Calculated properties

Crystal & System & Functional & Remark & Total electron-impact ionization cross section at 10 eV [Å²] & Total electron-impact ionization cross section at 12 eV [Å²] & Total electron-impact ionization cross section at 15 eV [Å²] & Total electron-impact ionization cross section at 20 eV [Å²] & Total electron-impact ionization cross section at 30 eV [Å²] & Total electron-impact ionization cross section at 50 eV [Å²] \\
\hline
gaseous ZnH(OiPr) & name: hydrido(isopropoxo)zinc & binary-encounter-Bethe (BEB) theory on Hartree-Fock orbitals with an ωB97M-V threshold & not checked against measurements & 0.121 & 0.574 & 1.66 & 4.29 & 8.27 & 11.8 \\
gaseous HCO & name: formyl radical & binary-encounter-Bethe (BEB) theory on Hartree-Fock orbitals with an ωB97M-V threshold & not checked against measurements & 0.0305 & 0.149 & 0.322 & 0.821 & 1.87 & 2.91 \\
gaseous SnClI3 & name: chlorotriiodotin & binary-encounter-Bethe (BEB) theory on Hartree-Fock orbitals with an ωB97M-V threshold & not checked against measurements & 0.0345 & 1.36 & 5.20 & 10.9 & 17.2 & 20.9 \\
gaseous RuCl(CO)3 & name: tricarbonylchlororuthenium & binary-encounter-Bethe (BEB) theory on Hartree-Fock orbitals with an ωB97M-V threshold & not checked against measurements; Hartree-Fock's electronic state may differ from DFT's & 0.121 & 0.626 & 2.14 & 4.68 & 9.44 & 13.9 \\
gaseous SbBr2 & name: antimony dibromide & binary-encounter-Bethe (BEB) theory on Hartree-Fock orbitals with an ωB97M-V threshold & not checked against measurements & 0.292 & 0.947 & 3.20 & 6.48 & 10.2 & 12.4 \\
gaseous MoOCl(OH) & name: chloro(hydroxo)oxomolybdenum & binary-encounter-Bethe (BEB) theory on Hartree-Fock orbitals with an ωB97M-V threshold & not checked against measurements; Hartree-Fock's electronic state may differ from DFT's & 0.0553 & 0.204 & 0.989 & 3.14 & 6.30 & 9.08 \\
gaseous GaMe2Br & name: bromodimethylgallium & binary-encounter-Bethe (BEB) theory on Hartree-Fock orbitals with an ωB97M-V threshold & not checked against measurements & 0.0330 & 0.595 & 2.08 & 5.23 & 9.21 & 12.3 \\
gaseous SiCl2(NMe3) & name: dichloro(trimethylamine)silicon & binary-encounter-Bethe (BEB) theory on Hartree-Fock orbitals with an ωB97M-V threshold & not checked against measurements & 0.546 & 1.18 & 3.16 & 7.42 & 13.7 & 18.7 \\